DFT results

* a-TeO2, reaction Te-O + NH3 → Te-NH2 + H-O of one molecule with one Te-O bond, reaction product at one 1.95 Å bond chosen for a low-energy saddle point, where the attacked Te had 4 O neighbours and the leaving O had 2 Te, its other bond lying at 134° to this one: r2SCAN+rVV10 (remark: a learned potential made the glass; other bonds change too) QTAIM charge of the attacked Te center 2.26 e, AIM charge on the departing oxygen atom -1.24 e, AIM charge on the nitrogen atom from the reactant molecule -1.27 e, AIM charge on the hydrogen atom being transferred 0.64 e